Task: estimate the HISS result for Ir2Ni [P-3m1] (-1% [11-20] uniaxial strain).
Answer: magnetic moment 0.4 Bohr magnetons per atom

Q: What does DFT (LDA) give for CrFe2Pd2 [Fmmm] (remark: doubtful)?
A: The magnetic moment is 0.6 Bohr magnetons per atom.

Q: What does PBEsol+U give for CsRb3Cu2O4 [Amm2]?
A: The magnetic moment is 0.2 Bohr magnetons per atom.

Task: estimate the BEEF-vdW result for FeIr7 [Fm-3m] (under an applied pressure of 5 GPa) (remark: not the ground state).
Answer: magnetic moment 0.5 Bohr magnetons per atom

Task: estimate the rVV10 result for MnCo2Ga3 [P4/mmm].
Answer: magnetic moment 0.4 Bohr magnetons per atom

Task: estimate the DFT (r2SCAN) result for NbFeIrNi [P2/m].
Answer: magnetic moment 0.5 Bohr magnetons per atom

Task: estimate the WC result for ErAuCu4 [F-43m].
Answer: magnetic moment 0.4 Bohr magnetons per atom

Task: estimate the DFT (r2SCAN) result for Cr2NiAu3Pd2 [Fmmm].
Answer: magnetic moment 0.9 Bohr magnetons per atom